r2SCAN predicts that C_O in corundum (Al2O3) (q = 0, point group C2) has an average distance between the defect C atom and 2 neighboring Al atoms of 1.931 Å and a total spin magnetic moment of 2 Bohr magnetons.